First-principles data

We ran r2SCAN+rVV10 on the etch step (*Si)3Si• + HBr(g) → (*Si)3SiBr + H(g) (the dangling bond taking Br from HBr) on Si(111), with one H on each top Si atom (1.15 nm² cell) and found that its Si-Br distance at the transition state (a bond that the reaction forms) is 2.37 Å, its scissile Br–H bond length in the transition structure is 1.89 Å and its lower limit on the imaginary-mode frequency νi at the saddle point is 362 cm⁻¹.